At the r2SCAN+rVV10 shifted to the HSE06 gap level, gallium sesquisulfide (I4_1md) shows a direct absorption onset at α = 1 μm⁻¹ of 3.80 eV, a theoretical optical absorption onset relative to E_g of 0.05 eV, a direct absorption onset at α = 10 μm⁻¹ of 4.51 eV, a direct contribution to the absorption coefficient at 589 nm of 0.00 per μm and an ideal solar cell efficiency for a 0.5 μm thick absorber with direct absorption only of 0.3 %.
According to r2SCAN shifted to the HSE06 gap + spin-orbit coupling, BiTa2O6F (Imma) has a direct absorption onset at α = 1 μm⁻¹ of 3.69 eV, a theoretical optical absorption onset relative to E_g of 0.39 eV, a direct absorption onset at α = 10 μm⁻¹ of 4.50 eV, a direct contribution to the absorption coefficient at 589 nm of 0.00 per μm and an ideal solar cell efficiency for a 0.5 μm thick absorber with direct absorption only of 0.7 %.
At the r2SCAN+U shifted to the HSE06 gap level, CoVO4 (Cmcm) shows a direct absorption onset at α = 1 μm⁻¹ of 3.70 eV, a theoretical optical absorption onset relative to E_g of 0.59 eV, a direct absorption onset at α = 10 μm⁻¹ of 4.04 eV, a direct contribution to the absorption coefficient at 589 nm of 0.00 per μm and an ideal solar cell efficiency for a 0.5 μm thick absorber with direct absorption only of 0.9 %.
At the r2SCAN shifted to the HSE06 gap level, FrAmF6 (R-3) shows a direct absorption onset at α = 1 μm⁻¹ of 4.09 eV, a theoretical optical absorption onset relative to E_g of 0.25 eV, a direct absorption onset at α = 10 μm⁻¹ of 5.52 eV, a direct contribution to the absorption coefficient at 589 nm of 0.00 per μm and an ideal solar cell efficiency for a 0.5 μm thick absorber with direct absorption only of 0.0 %.
According to r2SCAN shifted to the HSE06 gap, Pb4Zr2Ta2O13 (P1) has a direct absorption onset at α = 1 μm⁻¹ of 3.58 eV, a theoretical optical absorption onset relative to E_g of 0.74 eV, a direct absorption onset at α = 10 μm⁻¹ of 4.15 eV, a direct contribution to the absorption coefficient at 589 nm of 0.00 per μm and an ideal solar cell efficiency for a 0.5 μm thick absorber with direct absorption only of 0.8 %.
According to r2SCAN+rVV10 shifted to the HSE06 gap, CeYH2I4 (P-6m2) has a direct absorption onset at α = 1 μm⁻¹ of 3.54 eV, a theoretical optical absorption onset relative to E_g of 0.02 eV, a direct absorption onset at α = 10 μm⁻¹ of 6.17 eV, a direct contribution to the absorption coefficient at 589 nm of 0.00 per μm and an ideal solar cell efficiency for a 0.5 μm thick absorber with direct absorption only of 1.0 %.
At the r2SCAN+U shifted to the HSE06 gap level, CoB4O7 (Cmcm) shows a direct absorption onset at α = 1 μm⁻¹ of 5.31 eV, a theoretical optical absorption onset relative to E_g of 0.19 eV, a direct absorption onset at α = 10 μm⁻¹ of 6.32 eV, a direct contribution to the absorption coefficient at 589 nm of 0.00 per μm and an ideal solar cell efficiency for a 0.5 μm thick absorber with direct absorption only of 0.0 %.
According to r2SCAN+rVV10 shifted to the HSE06 gap, DyOI (P4/nmm) (remark: 4f levels left out) has a direct absorption onset at α = 1 μm⁻¹ of 5.13 eV, a theoretical optical absorption onset relative to E_g of 0.68 eV, a direct absorption onset at α = 10 μm⁻¹ of 5.33 eV, a direct contribution to the absorption coefficient at 589 nm of 0.00 per μm and an ideal solar cell efficiency for a 0.5 μm thick absorber with direct absorption only of 0.0 %.
At the r2SCAN+rVV10 shifted to the HSE06 gap level, Na2ZnBr4 (Pnma) shows a direct absorption onset at α = 1 μm⁻¹ of 5.16 eV, a theoretical optical absorption onset relative to E_g of 0.03 eV, a direct absorption onset at α = 10 μm⁻¹ of 5.74 eV, a direct contribution to the absorption coefficient at 589 nm of 0.00 per μm and an ideal solar cell efficiency for a 0.5 μm thick absorber with direct absorption only of 0.0 %.
According to r2SCAN shifted to the HSE06 gap, FrZnH3 (P21/c) has a direct absorption onset at α = 1 μm⁻¹ of 4.94 eV, a theoretical optical absorption onset relative to E_g of 0.23 eV, a direct absorption onset at α = 10 μm⁻¹ of 5.28 eV, a direct contribution to the absorption coefficient at 589 nm of 0.00 per μm and an ideal solar cell efficiency for a 0.5 μm thick absorber with direct absorption only of 0.0 %.
At the r2SCAN+U shifted to the HSE06 gap level, Li2FeAlO4 (Pc) shows a direct absorption onset at α = 1 μm⁻¹ of 4.87 eV, a theoretical optical absorption onset relative to E_g of 0.08 eV, a direct absorption onset at α = 10 μm⁻¹ of 5.26 eV, a direct contribution to the absorption coefficient at 589 nm of 0.00 per μm and an ideal solar cell efficiency for a 0.5 μm thick absorber with direct absorption only of 0.0 %.
At the r2SCAN+rVV10 shifted to the HSE06 gap level, CsPbTaO4 (P21/m) shows a direct absorption onset at α = 1 μm⁻¹ of 4.39 eV, a theoretical optical absorption onset relative to E_g of 0.14 eV, a direct absorption onset at α = 10 μm⁻¹ of 5.05 eV, a direct contribution to the absorption coefficient at 589 nm of 0.00 per μm and an ideal solar cell efficiency for a 0.5 μm thick absorber with direct absorption only of 0.0 %.
According to r2SCAN+U+rVV10 shifted to the HSE06 gap, MnInBr2Cl (P2_1/m) has a direct absorption onset at α = 1 μm⁻¹ of 3.90 eV, a theoretical optical absorption onset relative to E_g of 0.35 eV, a direct absorption onset at α = 10 μm⁻¹ of 3.97 eV, a direct contribution to the absorption coefficient at 589 nm of 0.00 per μm and an ideal solar cell efficiency for a 0.5 μm thick absorber with direct absorption only of 0.1 %.
According to r2SCAN shifted to the HSE06 gap, Sr2LaSbO6 (P2_1/c) has a direct absorption onset at α = 1 μm⁻¹ of 6.03 eV, a theoretical optical absorption onset relative to E_g of 0.51 eV, a direct absorption onset at α = 10 μm⁻¹ of 6.41 eV, a direct contribution to the absorption coefficient at 589 nm of 0.00 per μm and an ideal solar cell efficiency for a 0.5 μm thick absorber with direct absorption only of 0.0 %.
At the r2SCAN+rVV10 shifted to the HSE06 gap level, C12H8Cl2CoN4S2 (P-1) shows a direct absorption onset at α = 1 μm⁻¹ of 2.82 eV, a theoretical optical absorption onset relative to E_g of 0.02 eV, a direct absorption onset at α = 10 μm⁻¹ of 2.94 eV, a direct contribution to the absorption coefficient at 589 nm of 0.00 per μm and an ideal solar cell efficiency for a 0.5 μm thick absorber with direct absorption only of 4.2 %.
According to r2SCAN shifted to the HSE06 gap + spin-orbit coupling, beta-cadmium monouranate has a direct absorption onset at α = 1 μm⁻¹ of 3.69 eV, a theoretical optical absorption onset relative to E_g of 0.12 eV, a direct absorption onset at α = 10 μm⁻¹ of 4.10 eV, a direct contribution to the absorption coefficient at 589 nm of 0.00 per μm and an ideal solar cell efficiency for a 0.5 μm thick absorber with direct absorption only of 0.6 %.